Calculated properties

Within r²SCAN, an H atom (neighbours Zn at 1.66 Å (which has 3 O), Zn at 1.68 Å (3 O); nearest O at 2.56 and 2.59 Å) at interstitial H (charge -1; as H on metal; nearest metals Zn at 1.7 Å, Zn at 1.7 Å, Zn at 2.6 Å, In at 2.6 Å and In at 3.3 Å) in amorphous ternary oxide containing indium and zinc in a mole ratio of 1 to 5 (remark: such values missed their lab check, which had only other elements; a learned potential made the glass; usually not the lowest form at this charge) is found to have a nuclear quadrupole coupling constant C_Q of ²H of -0.045 MHz and an asymmetry η_Q of the quadrupole coupling tensor of 0.53.
The reaction Ba(NH3)* + NH3(g) → Ba(NH3)2* at a top Ba atom (originally bonded to 7 F) on BaF2 (111) (1.48 nm² cell) was studied in r2SCAN+rVV10 (remark: not checked against measurements), where its reaction energy of the ligand's uptake equals -0.42 eV.
ZrO2 + 6.25 at.% Sr + 12.5 at.% Ta (cation basis), orthorhombic Pbca, antipolar (stress-free, one quasi-random Zr26Ta4Sr2O64 cell) was studied in r2SCAN+rVV10, where its ECN of O equals 3.3 and its average bond length of O equals 2.133 Å.
Within transition-state theory on HSE06-D3(BJ)//r2SCAN+rVV10 with a ωB97M-V cluster correction, the etch step (*O)2SiF2 + Cl(g) → (*O)SiClF2 + *O• (Cl• breaking the Si-O back bond, from the Si side; once the site has reacted with 1 HF) on α-cristobalite SiO2(101) slab with a surface concentration of 4.9 F atoms per nm² (1.63 nm² cell) (remark: r2SCAN+rVV10 missed its lab check on barriers; semilocal DFT tends to lower or remove radicals' barriers; without the halogen atom's spin-orbit coupling) is found to have a base-10 logarithm of the forward rate per unoccupied site in s⁻¹, from the gas at 1 Torr, 25 °C of -22.9, a base-10 logarithm of the forward rate per unoccupied site in s⁻¹, from the gas at 1 Torr, 250 °C of -11.2 and a base-10 logarithm of the forward rate per unoccupied site in s⁻¹, from the gas at 1 Torr, 600 °C of -4.8.
Within HSE06 on r2SCAN geometries, an O atom (bonded to 2 In and 1 Zn at 1.94 to 2.15 Å) in In-Ga-Zn oxide (amorphous, 2:1:3 metal atomic ratio) (defect-free, quenched sample 3) (remark: such values missed their lab check; a learned potential made the glass; the sign means little, as η is near 1) is found to have an electric quadrupole coupling constant C_Q of the O-17 nucleus of 2.72 MHz.
CCHCHCHCHC* + O* → CCHCHCHCC* + OH* on Ir(100) was studied in RPBE//rev-vdW-DF2 (remark: not checked against measurements), where its reaction energy relative to isolated adsorbed species, without coadsorbate interactions equals -0.35 eV.
Within binary-encounter-Bethe (BEB) theory on G0W0 levels//ωB97X-D3(BJ), gaseous CH2FCF2 (name: 1,1,2-trifluoroethyl radical) (remark: not checked against measurements) is found to have an electron ionization (EI) cross-section peak energy of 106 eV.
AlN (P63mc) with S on 2.78% of the N sites (1.3×10²¹ cm⁻³) (periodic array of neutral dopants, at the undoped r2SCAN lattice, site symmetry m, no spin-orbit coupling) was studied in TASK on r2SCAN geometries (remark: not checked against measurements), where its net magnetisation per impurity atom equals 1 μB, its on-site magnetic moment of sulfur equals 0.00 μB and its magnetization on the sites adjacent to S equals 0.13 μB.
The reaction Sr* + F* + Hdmae(g) → Sr(dmae)* + HF(g) (dmae = 2-dimethylaminoethoxide) at a top Sr atom (originally bonded to 7 F) on SrF2 (111) (1.29 nm² cell) was studied in HSE06-D3(BJ)//r2SCAN+rVV10 (remark: not checked against measurements), where its reaction energy of the ligand's uptake equals 0.21 eV.
gaseous InHEt2 (name: diethylhydridoindium) was studied in binary-encounter-Bethe (BEB) theory on G0W0 levels//ωB97X-D3(BJ) (remark: not checked against measurements), where its electron-impact TICS at 70 eV equals 17.6 Å², its electron-impact TICS at 100 eV equals 17.0 Å², its electron-impact TICS at 200 eV equals 13.5 Å², its electron-impact TICS at 500 eV equals 8.00 Å² and its electron-impact TICS at 1000 eV equals 4.88 Å².
Within r²SCAN, C hopping between interstitial positions in tantalum nitride (Ta4N5) [I4/m] (on the way C takes a site of N and pushes that atom out) (remark: not checked against measurements) is found to have an activation barrier for 3D migration neglecting zero-point vibrational energy of 4.06 eV and a zero-point-corrected energy barrier to three-dimensional migration of 4.03 eV.
A Zn atom (neighbours O at 1.93, 1.98 and 2.00 Å; H at 1.70 Å; nearest metal Ga at 2.98 Å; 1.7 Å from the defect) at an O vacancy holding one H (charge -1; as H on metal; the missing O was bonded to 2 Ga and 1 Zn; nearest metals Ga at 1.3 Å, Ga at 1.7 Å, Zn at 2.1 Å, Ga at 3.0 Å and Ga at 3.5 Å) in In-Ga-Zn oxide (amorphous, 1:4:1 metal atomic ratio) was studied in LAK on r2SCAN geometries (remark: such values missed their lab check; a learned potential made the glass; metals trap two of the electrons, and in HSE06 such forms are almost never as stable as charge +1), where its ⁶⁷Zn NQCC (C_Q) equals -14.0 MHz and its asymmetry η_Q of the quadrupole coupling tensor equals 0.71.
Within HSE, Cd substituting for Ga neighboring Cd substituting for Ga in wurtzite GaN [P63mc] (net spin 3 μB at charge +1 and 2 μB at charge 0) (remark: the spin is unsure; from an extrapolated curve; such barriers missed their lab check, and real ones can be far lower) is found to have a Marcus barrier for hole capture in charge state 0 of 0.05 eV.
Within HSE, Ca on Y's site next to Hf on Y's site in cubic Y2O3 [Ia-3] (charge -1, spin 1/2, on the Y site with 6 O at a mean 2.28 Å and the Y site with 6 O at a mean 2.28 Å, about C1 symmetry, nucleus: Y with 6 O at 2.27 to 2.35 Å, with the most spin) (remark: hardly checked against measurements for such a metal; the orbital term is left out, and may be large; the isotropic part lacks core polarization) is found to have a ⁸⁹Y HFC principal value (smallest in magnitude) of -43.2 MHz, a ⁸⁹Y hyperfine A-tensor eigenvalue of second-largest magnitude of -43.6 MHz and a ⁸⁹Y principal hyperfine coupling constant (largest in magnitude) of -49.6 MHz.
Within rev-vdW-DF2, the band of the wag of CH2 bonded to two C (mixed with the bend of CH bonded to two C and Ru; the higher in wavenumber of 2 such; one mode per cell) at the reacting site after the step Ru(chd)(CO)3 → Ru(chd)(CO)2* + CO (chd = 1,3-cyclohexadiene) on β-Si3N4(0001) with 6.0 NH2 and 6.0 NH per nm² (1.5 nm² cell) (remark: not checked against measurements; the product may have lower forms) is found to have an IR intensity per cell with the field normal to the surface of 0.0 km/mol.
An O atom (neighbours Ga at 1.90 Å (which has 4 O), Zn at 1.99 Å (4 O), Zn at 2.00 Å (4 O), Zn at 2.04 Å (3 O); 3.24 Å from the defect) at an O vacancy with one H 2.5 Å away (charge 0; as H on metal; the missing O was bonded to 1 Ga and 2 Zn; the metals nearest to the vacant site are Ga at 1.6 Å, Zn at 1.7 Å, Zn at 2.3 Å, Ga at 3.2 Å and Ga at 3.4 Å) in amorphous ternary oxide containing gallium and zinc in a mole ratio of 1 to 1 was studied in LAK on r2SCAN geometries (remark: a learned potential made the glass; this form is never the stable one in HSE06), where its site-projected s spin magnetisation (PAW sphere) equals 0.003 electrons and its l = 1 projected spin population in the atom's PAW augmentation sphere equals 0.043 electrons.